Computed values

Crystal	Symmetry	Functional	Remark	Result
SrPbSn2O6	Imm2	SevenNet-0+D3(BJ) (machine-learned potential)	-	isotropic shear modulus μ (Hill approximation) 65.28 GPa; VRH Young's modulus 171.3 GPa; Poisson's ratio (Voigt–Reuss–Hill average) 0.312; polycrystalline P-wave velocity 5.594 km/s; S-wave velocity of the polycrystalline material 2.924 km/s; Debye temperature from elastic constants 407.4 K
Ni5Co	P-6m2	revTPSS	doubtful: it includes the strain energy of another functional's geometry	ΔEf 0.02 eV per atom
LiMgLaPd2	F222	HSE03	-	density of states within about 0.4 eV of the Fermi energy 0.411 states/eV per atom; maximum zone-centre vibrational frequency of the computational cell 374.9 cm-1
GaCs2Cl5	I4mm	PBEsol	-	CBM effective mass 0.66 mₑ
SnSr2BaO	P4/mmm	PBEsol	-	elastic constant C44 30.86 GPa; Poisson's ratio (Voigt–Reuss–Hill average) 0.207; polycrystalline P-wave velocity 4.135 km/s; S-wave velocity of the polycrystalline material 2.514 km/s; Debye temperature from elastic constants 271.8 K
SnHf2Se4Te2	P3m1	r²SCAN	-	computed energy band gap 0.00 eV
AgWNbTi	Pmmm	AM05	-	density of states within about 0.2 eV of the Fermi energy 0.865 states/eV per atom; Fermi-surface average of vF 3.665 10⁵ m/s
Mg2Be2STe3	Pmm2	HSE06	-	density 3.995 g/cm^3; average nearest-neighbour interatomic distance 2.482 Å; a-axis length 4.058 Å; unit-cell edge length b 4.120 Å; c lattice constant 11.97 Å; ⟨d⟩ from the Mg site to its 4 NNs 2.670 Å